DFT results

Formula & Case & Functional & Remark & Result \\
\hline
metal-ferroelectric-metal stack of (001)-oriented Pca2_1 Hf$_{0.5}$Zr$_{0.5}$O$_2$ and Si-terminated CoSi$_2$(001) at zero bias & 4 cation planes thick, ordered alloy, fluorite-type CoSi2 strained to fit the film, abrupt single-domain model, polarization counted from cubic fluorite, at the interface that the polarization points toward & r²SCAN+rVV10 & not checked against measurements; the electrode is strained by up to 5.1% & distance along the interface normal from the film's last cations to the 1st electrode layer 2.31 Å; vertical buckling in the electrode's terminating layer at the interface 0.07 Å; areal charge density σ of the nearer electrode half from Bader analysis 1.60 e/nm²; avg. Bader charge, outermost film O -1.49 e; maximum O–cation rumpling at the film's termination (positive for O outward) 0.62 Å \\
loss of Cl⁻ from HOCl on gas-phase electron attachment to leave neutral OH & - & ωB97M-V//ωB97X-D3(BJ) & not checked against measurements & thermochemical onset at 0 K -1.21 eV \\
hydroxylated ($\bar{1}$11) surface of monoclinic ZrO$_2$, with 4.5 bridging OH groups per nm² & reaction C6H6N* + H2O → aniline + OH* at a full inhibitor layer of aniline (bound by aniline + OH* → C6H6N* + H2O; 2.3 per nm²), in-plane cell area 1.33 nm², pressure of the gas 10 Pa & transition-state theory on HSE06-D3(BJ)//r²SCAN+rVV10 & r2SCAN+rVV10 missed its lab check on layers' densities and losses & Arrhenius activation energy at 250 °C, relative to the adsorbed state 0.31 eV; decadic logarithm of the rate coefficient in s⁻¹ for reaction out of the adsorbed state at 250 °C 9.8; log10 of the reverse rate constant in s⁻¹ at 250 °C 9.0; −k$_B$ d ln k$_{des}$/d(1/T) of the gaseous product at 250 °C 1.31 eV; decadic logarithm of the rate constant for release of the gaseous product from the surface in s⁻¹ at 250 °C 5.8; log10 of the reaction probability per impingement at T = 250 °C -2.2 \\
gas-phase reaction SnCl3(NHiPr) → SnHCl3 + HN=CMe2 & - & transition-state theory on r²SCAN-D4//PBE0-D3(BJ) & not checked against measurements & base-10 logarithm of the high-pressure limiting rate constant (in s⁻¹) at 200 °C -8.1; base-10 logarithm of the high-pressure limiting rate constant (in s⁻¹) at 300 °C -4.4; base-10 logarithm of the high-pressure limiting rate constant (in s⁻¹) at 400 °C -1.7 \\
aqueous conversion of [WO(OH)2(H2O)3]⁺ (distorted octahedral, doublet) to [WO(OH)2(H2O)2]⁺ (square pyramidal, doublet) & balancing H2O in the liquid state & PBE0-D3(BJ)/SMD//B3LYP-D4 with no outer waters & not checked against measurements & standard-state Gibbs free energy change (25 °C) 6.1 kJ/mol \\
amorphous form of InGaZnO$_4$ & O atom (bonded to 1 In, 1 Ga and 2 Zn; 3.08 Å from the defect) at an O vacancy (charge +2; the missing O was bonded to 2 In and 2 Zn; nearest metals Zn at 2.0 Å, In at 2.2 Å, In at 2.5 Å, Zn at 2.6 Å and Ga at 3.1 Å) & LAK on r²SCAN geometries & such values missed their lab check; a learned potential made the glass; includes a lasting rearrangement of the glass & oxygen-17 quadrupolar coupling C_Q 2.55 MHz \\
bare Ir(111) & surface Ir atom (bonded to 9 Ir, and to C of the adsorbate; 0.2 Å above the adsorbate-free surface's top heavy atom) beside intact adsorbed COS, coverage 0.98 per nm² & RPBE ΔSCF on r²SCAN+rVV10 geometries & its lab check passed, but had no case like this; at best metastable, as a reacted form is lower & Ir 4f7/2 core-level binding energy relative to E$_F$ (calibrated against one experimental peak) 60.87 eV; binding energy offset of the iridium 4f7/2 photoemission peak from the substrate's own peak 0.07 eV \\
Te(SiH$_3$) → Te + SiH$_3$ (gas phase) & - & PBE0-D3(BJ)//ωB97X-D3(BJ) & not checked against measurements & bond cleavage energy at 0 K 2.69 eV \\
Al-terminated θ-CuAl2(110) / Si-terminated fluorite NiSi2(111) junction & stacking from bottom to top, 4:7 coincidence cell, strain ≤ 2.5%, close-packed rows rotated by 9° from one crystal to the next & LAK + Landauer transport & the same calculation in r2SCAN missed its lab check on sharp joins of pure metals; an idealized interface; may not be converged; a lower structure may exist & resistance-area product 3.37 fΩ m²; mode-averaged reflection probability of electrons injected from the bottom CuAl$_2$ electrode 76.4 %; average reflection probability of electrons arriving from the overlying NiSi$_2$ 64.9 %; Landauer conductance per unit area 0.2097 ×10¹⁵ S/m² \\
a free-standing (010) film of 3 cation layers cut from β (C2/m) Ga2O3 & indexed on a 12.2 × 3.0 × 5.8 Å cell, bare & PBEsol on r²SCAN+rVV10 geometries & not checked against measurements; the film left that phase as it relaxed, and what it became depends on the search & surface excess energy per unit area relative to the parent crystal, averaged over both sides 0.980 J/m2; energy relative to the bulk β (C2/m) phase 705.0 meV per cation; magnitude of the vacuum potential step across the slab 0.00 eV \\
gas-phase protolysis Pt(MeCp)(CH3)3 + N2H4 → Pt(NH2NH)(CH3)3 + MeCpH & MeCpH: 1-methylcyclopentadiene & ωB97M-V//ωB97X-D3(BJ) & this method missed its lab check on transition metals' reaction enthalpies & Δ$_r$H(298 K) 142.2 kJ/mol; molar Gibbs energy change on reaction at 100 °C and a pressure of 1 bar 136.0 kJ/mol; molar Gibbs energy change on reaction at 200 °C and a pressure of 1 bar 133.7 kJ/mol; molar Gibbs energy change on reaction at 300 °C and a pressure of 1 bar 131.2 kJ/mol; molar Gibbs energy change on reaction at 400 °C and a pressure of 1 bar 128.6 kJ/mol \\
gaseous AsClBr & name: bromochloroarsenic & ωB97M-V//ωB97X-D3(BJ) & not checked against measurements; a ground state's spin is unsure & adiabatic electron affinity EA_ad 1.84 eV; VDE (anion) 1.98 eV \\
amorphous 2:1:2 indium-gallium-zinc oxide & O atom (bonded to 1 In, 1 Ga and 1 Zn; 3.77 Å from the defect) at interstitial H (charge +1; as a hydroxyl; nearest metals Zn at 2.4 Å, In at 2.5 Å, Ga at 2.5 Å, Ga at 2.5 Å and Zn at 2.6 Å) & DFT (r2SCAN) & such values missed their lab check; a learned potential made the glass & oxygen-17 quadrupolar coupling C_Q 4.59 MHz; quadrupolar asymmetry parameter η$_Q$ 0.11 \\
rocksalt-TaC(001)/fcc-Rh(111) interface & stacking from bottom to top, 3:5 coincidence cell, strain ≤ 2.2%, close-packed rows rotated by 14° from one crystal to the next & RPBE & the same calculation in r2SCAN missed its lab check; an idealized interface & work of adhesion W$_{ad}$ of the TaC (lower)/Rh (upper) interface 2.43 J/m2 \\
gaseous SiClF3 & 10 Pa in 100 Pa N$_2$ & unimolecular rate theory on PBE0-D3(BJ) & the same calculation in ωB97M-V missed its lab check on main-group rates & upper-limit log10 k$_{tot}$ (k$_{tot}$ in s⁻¹), single-step unimolecular dissociation, all channels, 100 °C -50.0; upper-limit log10 k$_{tot}$ (k$_{tot}$ in s⁻¹), single-step unimolecular dissociation, all channels, 200 °C -36.1; upper-limit log10 k$_{tot}$ (k$_{tot}$ in s⁻¹), single-step unimolecular dissociation, all channels, 300 °C -27.2; upper-limit log10 k$_{tot}$ (k$_{tot}$ in s⁻¹), single-step unimolecular dissociation, all channels, 400 °C -21.0 \\
B–O bond cleavage in B(OH)$_2$-OB(OH)$_2$ (a cluster model of B$_2$O$_3$) by HF$_2$⁻ in aqueous solution & plus 3 explicit H2O, etchant conc. 1 M, proceeding associatively & LC-ωPBE-D3(BJ)/SMD//B3LYP-D4 & this method missed its lab check; the change with temperature is unreliable & log10 of the pseudo-first-order Eyring rate constant per bond in s⁻¹ at 80 °C and 1 mol/L etchant 3.5 \\